DFT results

Crystal, Case, Functional, Result
gaseous GaH(OMe)2⁺, "doublet, rearranged, cation of: hydridodimethoxogallium", ωB97X-D3(BJ), minimum interatomic separation between Ga and H 1.517 Å; minimum interatomic separation between Ga and O 1.747 Å
gaseous GaH3(C2H4)⁺, "doublet, rearranged, cation of: (ethylene)trihydridogallium", ωB97X-D3(BJ), minimum interatomic separation between Ga and H 1.531 Å; minimum interatomic separation between Ga and C 2.281 Å
gaseous GaH2Cl⁺, "doublet, cation of: chlorodihydridogallium", ωB97X-D3(BJ), shortest centre–ligand Ga–H bond distance 1.519 Å; maximum Ga–H distance (central atom to ligand) 1.716 Å; Ga–Cl interatomic distance 2.110 Å; minimum bond angle θ(Cl–Ga–H) 72 deg; ∠(Cl–Ga–H)_max 151 deg; hydrogen–gallium–hydrogen angle 137 deg
gaseous GaH3(OMe2)⁺, "doublet, cation of: (dimethyl ether)trihydridogallium", ωB97X-D3(BJ), shortest centre–ligand Ga–H bond distance 1.529 Å; maximum Ga–H distance (central atom to ligand) 1.657 Å; Ga–O interatomic distance 1.940 Å; minimum bond angle θ(H–Ga–H) 63 deg; largest hydrogen–gallium–hydrogen bond angle 136 deg; minimum bond angle θ(H–Ga–O) 102 deg